Calculated properties

anatase-type TiO₂ with Ti-site co-doping by 2 Mg and 4 Sb per 12 formula units, most stable configuration found, cell and ions fully relaxed, P1̄ symmetry, ideal anatase axes (a ≤ b) / PBEsol on r2SCAN+rVV10 geometries (remark: not checked against measurements) / mean Born effective charge of Mg along a 2.51 e / mean Born effective charge of Mg along b 2.21 e / mean Born effective charge of Mg along c 2.40 e / mean Born effective charge of Ti along a 5.08 e / mean Born effective charge of Ti along b 5.83 e / mean Born effective charge of Ti along c 5.07 e